{"compound": "MgCd2STe2 (010) surface", "space_group": "Cm", "system": "4.4 Å thick layer", "method": "PBEsol", "surface energy σ [J/m2]": 0.27}
{"compound": "In3PSb2", "space_group": "P3m1", "system": "Se substituting for P (site 2 of 2), 1 in 6", "method": "vdW-DF", "remark": "doubtful: it includes the strain energy of another functional's geometry", "substitution energy E_sub [eV]": -0.57}